DFT-r2SCAN predicts that In8Co (P-62m) (-1.5% biaxial strain in the (0001) plane) has a lattice constant a of 7.674 Å, a lattice constant c of 4.084 Å, a density of 7.792 g/cm³, a mean distance to the nearest neighbour of 2.784 Å, a shortest distance from In to its first shell of neighbours of 2.716 Å and a longest distance from In to its first shell of neighbours of 3.215 Å.